Calculated properties

r2SCAN meta-GGA gives EuTiO3 [Pm-3m] a density of 6.94 g/cm³, an energy above competing phases of 13 meV/atom, a cohesive energy of 6.53 eV/atom and a states at Fermi level of 0.26 per eV per atom. Experimentally, EuTiO3 (Pm-3m) has a density of 6.952 g/cm³ (perovskite type, X-ray cell volume).

r2SCAN+D4 predicts that VBr5 [Pmmn] has a density of 3.77 g/cm³ and an energy above competing phases of 54 meV/atom.

r2SCAN meta-GGA predicts that Cs2LiP [Cmcm, #63] has a density of 3.56 g/cm³, an energy above competing phases of -7 meV/atom and a cohesive energy of 2.07 eV/atom.

r2SCAN meta-GGA gives KCuZrS3 [Cmcm] a density of 3.71 g/cm³ and a cohesive energy of 4.71 eV/atom.

r2SCAN+U gives MgMn2O6Re [R3, #146] a density of 6.26 g/cm³ and an energy above competing phases of 21 meV/atom.

r2SCAN meta-GGA predicts that Mn3Ir5P [P4/nmm] has a density of 15.41 g/cm³, an energy above competing phases of 38 meV/atom, a cohesive energy of 5.84 eV/atom and a states at Fermi level of 0.51 per eV per atom.

r2SCAN+rVV10 gives ordered K0.4Li0.6I [Immm, #71] a density of 3.52 g/cm³ and a cohesive energy of 2.82 eV/atom.

r2SCAN meta-GGA gives chromium(III) oxychloride (CrOCl) [Pmmn, #59] a density of 3.47 g/cm³, an energy above competing phases of 19 meV/atom and a cohesive energy of 4.56 eV/atom. In the lab, it shows a density of 3.5 g/cm³.

r2SCAN+rVV10 predicts that Ba2ClH3 [P-3m1, #164] has a density of 4.30 g/cm³, an energy above competing phases of 2 meV/atom and a cohesive energy of 3.42 eV/atom.

r2SCAN+rVV10 gives BiBr6CsPb [Pc, #7] a density of 5.36 g/cm³ and a cohesive energy of 2.89 eV/atom.

r2SCAN+rVV10 predicts that CsGaSnTe4 [I-4, #82] has a density of 4.66 g/cm³, an energy above competing phases of 94 meV/atom and a cohesive energy of 2.97 eV/atom.

r2SCAN meta-GGA predicts that B2C4Ca [Amm2, #38] has a density of 2.30 g/cm³, an energy above competing phases of -13 meV/atom and a cohesive energy of 6.74 eV/atom.

r2SCAN meta-GGA gives Au2CsTl [Fm-3m, #225] a density of 9.67 g/cm³, an energy above competing phases of 262 meV/atom, a cohesive energy of 2.41 eV/atom and a states at Fermi level of 0.01 per eV per atom.

r2SCAN+U gives VO [C2/m] a density of 5.56 g/cm³ and an energy above competing phases of 32 meV/atom. In experiments on VO (Fm-3m), the density is 5.76 g/cm³ (288 to 298 K).

r2SCAN meta-GGA predicts that H6MgNaPt [F-43m, #216] has a density of 5.22 g/cm³, an energy above competing phases of 135 meV/atom, a cohesive energy of 2.73 eV/atom and a states at Fermi level of 0.19 per eV per atom.

r2SCAN meta-GGA gives MgS2Zr [R-3m, #166] (no spin) a density of 4.24 g/cm³, a cohesive energy of 4.90 eV/atom and a states at Fermi level of 0.26 per eV per atom.

r2SCAN meta-GGA gives ordered HfSb0.5As0.5 [P-4m2, #115] a density of 7.69 g/cm³, an energy above competing phases of 744 meV/atom, a cohesive energy of 4.71 eV/atom and a states at Fermi level of 0.57 per eV per atom.

r2SCAN meta-GGA gives F6GeKLi [P312, #149] a density of 3.00 g/cm³, an energy above competing phases of 7 meV/atom and a cohesive energy of 4.26 eV/atom.

r2SCAN meta-GGA predicts that HLaMnSi [P4/nmm, #129] has a density of 5.36 g/cm³, an energy above competing phases of -36 meV/atom, a cohesive energy of 4.25 eV/atom and a states at Fermi level of 0.02 per eV per atom.

GGA-PBE gives CuF4Pb [R-3, #148] a density of 5.48 g/cm³, an energy above competing phases of 42 meV/atom and a cohesive energy of 3.75 eV/atom.

r2SCAN meta-GGA gives H5SiTa4 [P4/nmm, #129] a density of 12.89 g/cm³, an energy above competing phases of 132 meV/atom, a cohesive energy of 4.98 eV/atom and a states at Fermi level of 0.25 per eV per atom.

r2SCAN meta-GGA gives Rb(ClO4)Ne [Cmcm] a density of 2.63 g/cm³, an energy above competing phases of 53 meV/atom and a cohesive energy of 2.52 eV/atom.

r2SCAN meta-GGA gives Cr3FeH4O8 [Cm, #8] a density of 4.49 g/cm³, an energy above competing phases of 1 meV/atom and a cohesive energy of 4.76 eV/atom.

r2SCAN meta-GGA gives F6NaRbSi [F-43m, #216] a density of 3.16 g/cm³, an energy above competing phases of 30 meV/atom and a cohesive energy of 4.66 eV/atom.